compound & space group & system & method & remark & result \\
\hline
B-Nb₂O₅ & - & Co replacing Nb & HSE06 hybrid DFT & - & minimum Co–O interatomic distance in charge state -2 1.77 Å; displacement of Co from the lattice site in charge state -2 0.10 Å; minimum Co–O interatomic distance in charge state -3 1.99 Å; displacement of Co from the lattice site in charge state -3 0.15 Å \\
alpha-quartz GeO₂ & P3₁21, no. 152 & Co replacing Ge & r2SCAN meta-GGA & this charge state isn't settled & minimum Co–O interatomic distance in charge state +4 1.69 Å; displacement of Co from the lattice site in charge state +4 1.80 Å; minimum Co–O interatomic distance in charge state +1 1.71 Å; displacement of Co from the lattice site in charge state +1 0.02 Å; minimum Co–O interatomic distance in charge state 0 1.77 Å; displacement of Co from the lattice site in charge state 0 0.03 Å \\